| crystal | symmetry | system | theory | remark | result |
|---|---|---|---|---|---|
| H8CdCuO4Cl4 | P-1, no. 2 | chlorine-site sulfur (SCl) (2-fold site), sublattice concentration 1/12 | DD-RSH-CAM | - | calculated gap between filled and empty levels 3.098 eV; net spin moment of the cell 4 μB; largest spin moment on one atom 0.894 μB |
| Fe4Co2Pt5Ni5 | Amm2, no. 38 | platinum-site gallium (GaPt) (next to 2 Co, 4 Fe, 2 Ni and 4 Pt), sublattice concentration 1/10 | vdW-DF2 | doubtful: it includes the strain energy of another functional's geometry | substitution energy -0.3 eV |
| NiAl | P-3m1, no. 164 | neutral oxygen interstitial (O_i), supercell of 54 atoms | TASK | - | density of states within about 0.4 eV of the Fermi level 0.793 states/eV per atom; spin polarisation near the Fermi level -50.95 %; net spin moment of the cell 11.26 μB; largest spin moment on one atom 0.753 μB |
| KAuO2 | Cmcm, no. 63 | (1 0 0)-oriented surface, film thickness 8.7 Å | DFT-PBEsol | - | surface energy 0.2 J/m² |
| GeSi4O10 | F222, no. 22 | - | GW (G₀W₀@r²SCAN) | - | calculated widest gap near the Fermi level 9.102 eV; calculated gap between filled and empty levels 9.102 eV |
| CdHgSTe | Cm, no. 8 | with +1.5% equibiaxial strain parallel to (11-20) in the ordered crystal's frame | TPSS | - | calculated gap between filled and empty levels 0.000 eV |
| Y2AuAg3 | P4mm, no. 99 | yttrium-site calcium (CaY) (next to 6 Ag and 4 Au), sublattice concentration 1/8 | r²SCAN+SOC | doubtful: it includes the strain energy of another functional's geometry | substitution energy 0.5 eV |
| La3Al2Sn2 | Immm, no. 71 | (1 0 0)-oriented surface, film thickness 6.6 Å | DFT-r2SCAN | - | work function 3.5 eV |
| Al4P3As | P-4m2, no. 115 | aluminum-site gallium (GaAl) (next to 4 P), sublattice concentration 1/16 | DFT-HSE06 | - | calculated widest gap near the Fermi level 2.069 eV; calculated gap between filled and empty levels 2.069 eV |
| Ga2Te5 | C2/m, no. 12 | - | BEEF-vdW | - | shear modulus (Hill average) 8.20 GPa; Young's modulus (Hill average) 19.31 GPa; Poisson's ratio (Hill average) 0.177 |
| Rh2PtSn | P4/mmm | neutral Sn vacancy, 32-atom cell, from the pure elements | DFT-HSE06 | doubtful: it includes the strain energy of another functional's geometry | formation energy 4.4 eV |
| Ta2Nb | I4/mmm | - | MACE-MPA-0 (machine-learned potential) | - | lowest optical phonon at the zone centre (negative if imaginary) 125.7 cm⁻¹ |
| In3Ga2N2Sb3 | C2 | - | N12 | - | formation energy 0.1 eV per atom |
| Mg5PdZn2 | Fmmm | Cu substituting for Pd, 1 in 4 | DFT-HSE06 | doubtful | density of states within about 0.4 eV of the Fermi level 0.271 states/eV per atom |
| InAlPSb | Cc | (010) surface, 8.5 Å film | DFT-HSE06 | - | electron affinity 3.8 eV |
| TlMnCl3 | Pnma, no. 62 | (0 0 1)-oriented surface, film thickness 14.4 Å | DFT-PBEsol | - | ionization energy 5.3 eV |